Computed values

PET-OMat-S (machine-learned potential) gives MgLi2SbS4 (No. 121) an elastic tensor component C44 of 12.46 GPa, a VRH Poisson's ratio of 0.385, a polycrystalline longitudinal elastic wave velocity vl of 4.339 km s⁻¹, a vt (polycrystal) of 1.877 km s⁻¹ and a Debye temperature (elastic) of 220.8 K.
PET-OMAD-S (machine-learned potential) gives Ga3Al2BAs6 (No. 156) an elastic tensor component C44 of 35.17 GPa, a VRH Poisson's ratio of 0.267, a Vickers hardness (empirical model) of 6.001 GPa, a polycrystalline longitudinal elastic wave velocity vl of 5.151 km s⁻¹, a vt (polycrystal) of 2.904 km s⁻¹ and a Debye temperature (elastic) of 347.3 K.
Stillinger-Weber (force field) predicts that Cd6SeTe5 (No. 146) has an elastic tensor component C44 of 19.49 GPa, a VRH Poisson's ratio of 0.292, a polycrystalline longitudinal elastic wave velocity vl of 3.523 km s⁻¹, a vt (polycrystal) of 1.908 km s⁻¹ and a Debye temperature (elastic) of 197.9 K.
PET-OMAD-S (machine-learned potential) predicts that scandium monoselenide (ScSe) (No. 187) has an elastic tensor component C44 of 63.37 GPa, a VRH Poisson's ratio of 0.221, a polycrystalline longitudinal elastic wave velocity vl of 5.562 km s⁻¹, a vt (polycrystal) of 3.329 km s⁻¹ and a Debye temperature (elastic) of 405.3 K.
MACE-MPA-0 (machine-learned potential) predicts that scandium lead titanium oxide (Sc2PbTiO6) (No. 146) has an elastic tensor component C44 of 45.70 GPa, a VRH Poisson's ratio of 0.327, a polycrystalline longitudinal elastic wave velocity vl of 6.092 km s⁻¹, a vt (polycrystal) of 3.090 km s⁻¹ and a Debye temperature (elastic) of 440.3 K.
PBEsol predicts that lanthanum titanium indium nitride (La5TiIn2N2) (No. 139) has an elastic tensor component C44 of 50.32 GPa, a VRH Poisson's ratio of 0.259, a polycrystalline longitudinal elastic wave velocity vl of 4.463 km s⁻¹, a vt (polycrystal) of 2.546 km s⁻¹ and a Debye temperature (elastic) of 292.7 K.
SevenNet-l3i5 (machine-learned potential) predicts that intermetallic Ag3CuAl6 (No. 164) has an elastic tensor component C44 of 18.97 GPa, a VRH Poisson's ratio of 0.410, a polycrystalline longitudinal elastic wave velocity vl of 4.471 km s⁻¹, a vt (polycrystal) of 1.749 km s⁻¹ and a Debye temperature (elastic) of 232.5 K.
PET-OMat-S (machine-learned potential) predicts that intermetallic Ni2Ga2Pb (No. 164) has an elastic tensor component C44 of 28.89 GPa, a VRH Poisson's ratio of 0.383, a polycrystalline longitudinal elastic wave velocity vl of 3.663 km s⁻¹, a vt (polycrystal) of 1.595 km s⁻¹ and a Debye temperature (elastic) of 209.8 K.
PET-OMAD-S (machine-learned potential) gives cadmium mercury zinc selenide (CdHg2Zn2Se5) (No. 160) an elastic tensor component C44 of 16.04 GPa, a VRH Poisson's ratio of 0.352, a polycrystalline longitudinal elastic wave velocity vl of 3.425 km s⁻¹, a vt (polycrystal) of 1.638 km s⁻¹ and a Debye temperature (elastic) of 185.1 K.
SevenNet-0 (machine-learned potential) gives SrInGeH (No. 156) an elastic tensor component C44 of 12.68 GPa, a VRH Poisson's ratio of 0.302, a polycrystalline longitudinal elastic wave velocity vl of 2.949 km s⁻¹, a vt (polycrystal) of 1.571 km s⁻¹ and a Debye temperature (elastic) of 185.5 K.
SevenNet-0 (machine-learned potential) predicts that intermetallic TaMoRh6 (No. 187) has an elastic tensor component C44 of 50.49 GPa, a VRH Poisson's ratio of 0.392, a polycrystalline longitudinal elastic wave velocity vl of 5.065 km s⁻¹, a vt (polycrystal) of 2.132 km s⁻¹ and a Debye temperature (elastic) of 292.9 K.
SevenNet-0 (machine-learned potential) predicts that Sb2CrO2S3 (No. 139) has an elastic tensor component C44 of 19.04 GPa, a VRH Poisson's ratio of 0.296, a polycrystalline longitudinal elastic wave velocity vl of 4.572 km s⁻¹, a vt (polycrystal) of 2.461 km s⁻¹ and a Debye temperature (elastic) of 322.6 K.
PBEsol predicts that Zr4B2SbS (No. 187) has an elastic tensor component C44 of 114.4 GPa, a VRH Poisson's ratio of 0.225, a polycrystalline longitudinal elastic wave velocity vl of 6.395 km s⁻¹, a vt (polycrystal) of 3.809 km s⁻¹ and a Debye temperature (elastic) of 486.1 K.
SevenNet-l3i5 (machine-learned potential) predicts that intermetallic FeIrNi (No. 107) (remark: doubtful: it relaxed to a cell whose proportions differ from the given one's by over 8%) has an elastic tensor component C44 of 109.8 GPa, a VRH Poisson's ratio of 0.314, a polycrystalline longitudinal elastic wave velocity vl of 4.738 km s⁻¹, a vt (polycrystal) of 2.467 km s⁻¹ and a Debye temperature (elastic) of 358.1 K.
PET-OMat-S (machine-learned potential) gives intermetallic HfRh2Ga (No. 139) an elastic tensor component C44 of 85.51 GPa, a VRH Poisson's ratio of 0.328, a polycrystalline longitudinal elastic wave velocity vl of 4.857 km s⁻¹, a vt (polycrystal) of 2.459 km s⁻¹ and a Debye temperature (elastic) of 328.5 K.
HSE06 predicts that barium magnesium copper phosphide (BaMgCu2P2) (No. 164) has an elastic tensor component C44 of 38.96 GPa, a VRH Poisson's ratio of 0.270, a polycrystalline longitudinal elastic wave velocity vl of 5.002 km s⁻¹, a vt (polycrystal) of 2.807 km s⁻¹ and a Debye temperature (elastic) of 349.6 K.
PET-MAD-S 1.6 (machine-learned potential) gives titanium tungsten niobium carbide (Ti2WNbC4) (No. 99) an elastic tensor component C44 of 133.0 GPa, a VRH Poisson's ratio of 0.237, a polycrystalline longitudinal elastic wave velocity vl of 7.637 km s⁻¹, a vt (polycrystal) of 4.484 km s⁻¹ and a Debye temperature (elastic) of 675.5 K.
MACE-MPA-0 (machine-learned potential) gives Co4Al3Si (P4/mmm) an elastic tensor component C44 of 138.6 GPa, a VRH Poisson's ratio of 0.273, a polycrystalline longitudinal elastic wave velocity vl of 7.381 km s⁻¹, a vt (polycrystal) of 4.125 km s⁻¹ and a Debye temperature (elastic) of 609.8 K.
PET-OMat-S (machine-learned potential) predicts that indium aluminum arsenide (In6AlAs7) (No. 160) has an elastic tensor component C44 of 23.63 GPa, a VRH Poisson's ratio of 0.271, a Vickers hardness (empirical model) of 4.069 GPa, a polycrystalline longitudinal elastic wave velocity vl of 4.094 km s⁻¹, a vt (polycrystal) of 2.294 km s⁻¹ and a Debye temperature (elastic) of 248.2 K.
PET-OMat-S (machine-learned potential) gives intermetallic Sc6Pd4AlIn (No. 139) an elastic tensor component C44 of 49.36 GPa, a VRH Poisson's ratio of 0.332, a polycrystalline longitudinal elastic wave velocity vl of 4.785 km s⁻¹, a vt (polycrystal) of 2.398 km s⁻¹ and a Debye temperature (elastic) of 298.7 K.
SevenNet-0 (machine-learned potential) gives Na3TaSe4 (I-42m) an elastic tensor component C44 of 4.48 GPa, a maximum zone-centre vibrational frequency of the computational cell of 272.2 cm-1, a VRH Poisson's ratio of 0.358, a polycrystalline longitudinal elastic wave velocity vl of 2.437 km s⁻¹, a vt (polycrystal) of 1.146 km s⁻¹ and a Debye temperature (elastic) of 119.7 K.
PET-OMat-S (machine-learned potential) gives Mg6AlGe (P4/mmm) an elastic tensor component C44 of 20.19 GPa, a VRH Poisson's ratio of 0.293, a polycrystalline longitudinal elastic wave velocity vl of 5.237 km s⁻¹, a vt (polycrystal) of 2.835 km s⁻¹ and a Debye temperature (elastic) of 343.7 K.
MACE-MPA-0 (machine-learned potential) predicts that intermetallic Zr2ReRh (No. 123) has an elastic tensor component C44 of 53.89 GPa, a VRH Poisson's ratio of 0.329, a polycrystalline longitudinal elastic wave velocity vl of 5.171 km s⁻¹, a vt (polycrystal) of 2.612 km s⁻¹ and a Debye temperature (elastic) of 333.7 K.
PET-OMat-S (machine-learned potential) predicts that hafnium zirconium titanium nitride (HfZr3Ti2N6) (No. 164) has an elastic tensor component C44 of 162.1 GPa, a VRH Poisson's ratio of 0.262, a polycrystalline longitudinal elastic wave velocity vl of 7.425 km s⁻¹, a vt (polycrystal) of 4.219 km s⁻¹ and a Debye temperature (elastic) of 623.4 K.
vdW-DF3-opt1 gives intermetallic MnAl5 (No. 189) an elastic tensor component C44 of 57.11 GPa, a VRH Poisson's ratio of 0.275, a polycrystalline longitudinal elastic wave velocity vl of 7.347 km s⁻¹, a vt (polycrystal) of 4.096 km s⁻¹ and a Debye temperature (elastic) of 561.1 K.
MACE-MPA-0 (machine-learned potential) predicts that LaZnSbN (No. 160) has an elastic tensor component C44 of 22.94 GPa, a VRH Poisson's ratio of 0.374, a polycrystalline longitudinal elastic wave velocity vl of 3.629 km s⁻¹, a vt (polycrystal) of 1.630 km s⁻¹ and a Debye temperature (elastic) of 191.5 K.
MACE-MPA-0+D3(BJ) (machine-learned potential) predicts that Zr3S2Se4 (No. 156) has an elastic tensor component C44 of 8.58 GPa and a VRH Poisson's ratio of 0.233.
MACE-MPA-0 (machine-learned potential) gives ZnSc4Zr (P4/mmm) an elastic tensor component C44 of 49.00 GPa, a VRH Poisson's ratio of 0.245, a polycrystalline longitudinal elastic wave velocity vl of 4.852 km s⁻¹, a vt (polycrystal) of 2.821 km s⁻¹ and a Debye temperature (elastic) of 329.9 K.
PET-OMAD-S (machine-learned potential) predicts that Zn4Sb2IBr (No. 82) has an elastic tensor component C44 of 17.67 GPa, a VRH Poisson's ratio of 0.319, a polycrystalline longitudinal elastic wave velocity vl of 3.193 km s⁻¹, a vt (polycrystal) of 1.646 km s⁻¹ and a Debye temperature (elastic) of 179.1 K.
PET-MAD-S 1.6 (machine-learned potential) predicts that Pb3GeSe4 (No. 166) has an elastic tensor component C44 of 39.71 GPa, a VRH Poisson's ratio of 0.283, a polycrystalline longitudinal elastic wave velocity vl of 3.338 km s⁻¹, a vt (polycrystal) of 1.838 km s⁻¹ and a Debye temperature (elastic) of 201.3 K.
PET-MAD-S 1.6 (machine-learned potential) predicts that YScCSe (P63mc) has an elastic tensor component C44 of 76.87 GPa, a VRH Poisson's ratio of 0.197, a polycrystalline longitudinal elastic wave velocity vl of 6.287 km s⁻¹, a vt (polycrystal) of 3.864 km s⁻¹ and a Debye temperature (elastic) of 481.3 K.
vdW-DF-cx gives barium aluminum tantalate (Ba2AlTaO6) (No. 225) an elastic tensor component C44 of 137.6 GPa, a VRH Poisson's ratio of 0.233, a polycrystalline longitudinal elastic wave velocity vl of 6.555 km s⁻¹, a vt (polycrystal) of 3.866 km s⁻¹ and a Debye temperature (elastic) of 547.0 K.